Calculated properties

MgScPtAu [#216]
functional: HISS
B0: 118 GPa